Calculated properties

At the RPBE level, Na6BiSbO8 in No. 3 (remark: doubtful: it includes the strain energy of another functional's geometry) shows a formation energy from the elements of -1.35 eV atom⁻¹.